gas-phase reaction CaCp2 → CaCp + Cp; PBE0-D3(BJ); Ca-C distance to the leaving ligand in the reactant 2.615 Å; total Wiberg-Mayer bond order to the leaving ligand 0.38; Bader charge on the leaving ligand in the reactant -0.76 e; electronic dissociation energy to unrelaxed fragments 412 kJ/mol